Calculated properties

Sr2Ru3B5 in C2 by r²SCAN → shortest B–B bond length 1.66 angstrom, shortest Ru–B bond length 1.95 angstrom, shortest Sr–B bond length 2.77 angstrom
SnSO4 in P21/c by r²SCAN → 44 component of the elastic stiffness tensor in Voigt notation 8.9 GPa, 55 component of the elastic stiffness tensor in Voigt notation 9.8 GPa, 66 component of the elastic stiffness tensor in Voigt notation 15.0 GPa, 15 component of the elastic stiffness tensor in Voigt notation 3.7 GPa, 25 component of the elastic stiffness tensor in Voigt notation 2.8 GPa, 35 component of the elastic stiffness tensor in Voigt notation 6.0 GPa
Ce3ON2 in Immm by r²SCAN → ΔE_f -2.2 eV atom⁻¹
W2Rh intermetallic in I4/mmm by r²SCAN → ΔE_f 0.0 eV atom⁻¹
Ba2Ir2Ge2B in C2/m by r²SCAN → unscreened free-electron (Drude) plasma energy 3.07 eV, lowest principal unscreened plasma frequency 1.79 eV, lowest plasmon excitation energy 11.91 eV, fraction of incident sunlight absorbed by an opaque specimen 58 %, visible light transmission (VLT) through a 10 nm film 41 %, width of the hyperbolic frequency range 0.20 eV
TbYSi2O7 in C2 by r²SCAN shifted to the HSE06 gap → long-wavelength index of refraction 1.71, electronic dielectric constant 2.93, refractive index at a wavelength of 589 nm 1.73, long-wavelength birefringence 0.054, birefringence Δn at 589 nm 0.056, Abbe number 64
yttrium cobalt germanide YCo2Ge2 in I4/mmm by r²SCAN → volume per atom 16 Å³ per atom
Sn2GeTe3 in Pm by r²SCAN+rVV10 → m_h* (17° from c) 0.059 m_e, hole eff. mass (17° from bc-plane normal) 0.11 m_e, m_h* along b 0.17 m_e
Hf2NiPtCu2Al2 in P-4m2 by r²SCAN → R(450 nm) 40 %, R(550 nm) 40 %, R(633 nm) 49 %, R(650 nm) 52 %
K2TeBr4 in I4/mmm by r²SCAN+rVV10 → EFG V_zz (Br) 30.7 ×10²¹ V/m², Br quadrupolar asymmetry parameter η_Q 0.25, absolute value of eQV_zz/h at the bromine nucleus 229 MHz, frequency of the uppermost Br NQR line 116 MHz
Tm2Te5O13 in P-1 by r²SCAN+rVV10 → 2p orbital population per O atom (occupied states) 5.0, centroid of the occupied O 2p PDOS (E_VBM = 0) -2.74 eV
rubidium lanthanum actinium telluride Rb3La2AcTe6 in C2/m by r²SCAN shifted to the HSE06 gap with spin–orbit coupling → long-wavelength index of refraction 2.38, electronic dielectric constant 5.65, refractive index at a wavelength of 589 nm 2.65, long-wavelength birefringence 0.139, birefringence Δn at 589 nm 0.239, E_onset (direct absorption, α = 1/μm) 2.55 eV
ZrNi6Al in P4/mmm by r²SCAN → real relative permittivity (n² − k²) at 633 nm -7.6, imaginary permittivity ε″ at 633 nm 36
lanthanum copper scandium sulfide La2CuScS5 in Pnma by r²SCAN → shortest Cu–S bond length 2.26 angstrom, shortest Sc–S bond length 2.55 angstrom, shortest La–S bond length 2.91 angstrom
Y10RuAg3 in P63/mmc by r²SCAN → ⟨V_Bader⟩(Y) 22.2 Å³, ⟨V_Bader⟩(Ru) 36.3 Å³, ⟨V_Bader⟩(Ag) 36.0 Å³
potassium radium uranium oxide KRaUO4 in I4mm by r²SCAN+U → E_above_hull 0.0 meV/atom, calculated density 7.13 g cm⁻³